[r2SCAN] NaBaMgGaS4 (I-4, no. 82) (remark: without LO-TO splitting): highest Γ-point phonon frequency = 365 cm^-1